compound	symmetry	method	remark	energy of formation [eV/atom]
Bi$_{2}$Sr$_{3}$	No. 164	RPA@r2SCAN	doubtful: it includes the strain energy of another functional's geometry	-1.06
CoZrSi$_{3}$	No. 65	r²SCAN	-	-0.63